| Formula | Symmetry | Case | Functional | Remark | Surface energy γ [J/m²] |
|---|---|---|---|---|---|
| Zr2CuSi4 | Cmcm | (001) surface, 9.2 Å film | DFT-HSE06 | doubtful: it includes the strain energy of another functional's geometry | 1.95 |
| SnCs₂BrI₃ | Immm | (100) slab, 8.6 Å film | HISS | doubtful: it includes the strain energy of another functional's geometry | 0.11 |